Simulation summary

RhF5 adsorbed on Si-terminated MnP-type RhSi(011) (axes b < a < c) precovered with 7.6 F per nm², 1.58 nm² cell by r2SCAN+rVV10//rev-vdW-DF2 (remark: the same calculation in rev-vdW-DF2 missed its lab check on clean surfaces; the surface itself rearranges; the layer rearranges into a higher form than its reference, and a lower one may exist; an adsorbed state may be short-lived; the search may have missed a lower arrangement of the layer) -> adsorption energy ΔE_ads (exothermic negative) -4.62 eV, adsorption energy penalty vs. the clean surface (positive = weaker binding) 2.78 eV
reaction Ni(tmeda)Cl2* → NiCl2* + tmeda* on Ni/Si-terminated NiSi(111) precovered with 2.6 Si per nm², 1.54 nm² cell, tmeda: tetramethylethylenediamine by rev-vdW-DF2 (remark: the saddle has no imaginary mode on a rigid slab; the surface itself rearranges; DFT didn't follow the whole path; further bonds break past the saddle) -> stretched Ni-N bond length in the TS geometry (bond breaking) 2.84 Å, net adsorbate charge at the transition state from Bader analysis -0.96 e, ZPE difference between transition state and initial state -0.03 eV
shorted FeCAP made of (001)-oriented Pca21 Hf₀.₅Zr₀.₅O₂ and (111)-oriented, titanium-terminated TiN electrodes, 8 cation planes thick, ordered alloy, rock-salt TiN strained to fit the film, abrupt single-domain model, polarization counted from cubic fluorite, with Sc in place of all the outermost cations and 1/2 O removed for each outermost cation at its top interface, polarized toward the top interface by r2SCAN+rVV10 (remark: not checked against measurements; the film became distorted at an interface) -> internal electric field along the film normal (positive along the polarization) -2.8 MV/cm
antiferrodistortive strontium titanate, Cr replacing Ti, charge 0, spin 1, about C1 symmetry, nucleus: O with 1 Cr at 1.81 Å, 1 Ti at 2.12 Å and 2 Sr at 2.63 to 2.67 Å, 1.81 Å from the atom with the most spin by HSE06 (remark: some of the distortion may be the host's own) -> ¹⁷O isotropic hyperfine coupling constant 2.62 MHz, A_dip(¹⁷O) (A∥ = A_iso + 2A_dip) -6.81 MHz, net spin within the atom's Voronoi cell -0.009 electrons, s-orbital spin population in the atom's PAW sphere -0.001 electrons, integrated p spin density inside the atomic PAW sphere -0.020 electrons